Computed values

Nb3V2Mo in Cmmm, no. 65 / r2SCAN meta-GGA / Nb-4d N(EF) per eV per Nb atom 0.67 / V-3d N(EF) per eV per V atom 0.96 / Mo-4d N(EF) per eV per Mo atom 0.51